DFT results

Formula  Space group  Case  Functional  Remark  Result
AlN  -  vacancy on the aluminum sublattice adjacent to substitutional calcium on the aluminum site, net spin 0 μB at charge 0 and 1 μB at charge -1  HISS  a lower electronic state was found; such barriers missed their lab check, and real ones can be far lower  ΔE_b for e⁻ capture (Marcus), initial charge state 0 1.67 eV; Marcus barrier height for hole trapping at the defect with charge -1 0.29 eV
3C-SiC  F-43m  Al on Si's site, net spin 1 μB at charge 0 and 0 μB at charge -1  HISS  from an extrapolated curve; such barriers missed their lab check, and real ones can be far lower  ΔE_b for e⁻ capture (Marcus), initial charge state 0 1.90 eV; ΔE_b for hole capture, q = -1 (classical, from potential energy curves along the configuration coordinate) 0.00 eV; Marcus barrier height for hole trapping at the defect with charge -1 0.01 eV
diamond cubic Si  Fd-3m  B on Si's site next to Se on Si's site, net spin 0 μB at charge +1 and 1 μB at charge 0  r²SCAN  such barriers missed their lab check, and real ones can be far lower  ΔE_b for e⁻ capture (Marcus), initial charge state +1 0.44 eV; ΔE_b for hole capture, q = 0 (classical, from potential energy curves along the configuration coordinate) 2.29 eV
β-Si3N4  -  substitutional carbon on the silicon site adjacent to substitutional carbon on the silicon site, net spin 1 μB at charge -1 and 0 μB at charge -2, in a metastable form at charge -1  DD-r²SCAN  one charge is never the lowest (negative U); such barriers missed their lab check, and real ones can be far lower  Marcus barrier height for hole trapping at the defect with charge -2 0.33 eV
α-Al2O3  R-3c  F on O's site next to interstitial H, net spin 0 μB at charge +2 and 1 μB at charge +1, in a metastable form at charge +2  HSE  one charge is never the lowest (negative U); the pair isn't bound at some charges; other motions may carry the capture; one vibration describes it poorly; from an extrapolated curve; such barriers missed their lab check, and real ones can be far lower  Marcus barrier height for hole trapping at the defect with charge +1 0.09 eV
cubic Y2O3  No. 206  substitutional nickel on the yttrium site, on the Y site with 6 O neighbours at a mean 2.28 Å, net spin 1 μB at charge 0 and 2 μB at charge -1  HISS  the host also self-traps holes; such barriers missed their lab check, and real ones can be far lower  Marcus barrier height for hole trapping at the defect with charge -1 0.01 eV
monoclinic Ga2O3  -  vacancy on the gallium sublattice adjacent to substitutional zirconium on the gallium site, on the Ga site with 4 O neighbours at a mean 1.84 Å and the Ga site with 4 O neighbours at a mean 1.84 Å, net spin 1 μB at charge -1 and 0 μB at charge -2, in a metastable form at charge -1  DD-r²SCAN  it has rearranged away from the named sites; one charge is never the lowest (negative U); the host also self-traps holes; such barriers missed their lab check, and real ones can be far lower  Marcus barrier height for hole trapping at the defect with charge -2 0.14 eV
HfZrO4  No. 7  hydrogen interstitial adjacent to a vacancy on the oxygen sublattice, on the O site with 2 Hf + 1 Zr neighbours at a mean 2.11 Å, net spin 1 μB at charge +2 and 0 μB at charge +1, in a metastable form at charge +1  DD-r²SCAN  one charge is never the lowest (negative U); the pair isn't bound at some charges; such barriers missed their lab check, and real ones can be far lower  ΔE_b for e⁻ capture (Marcus), initial charge state +2 0.21 eV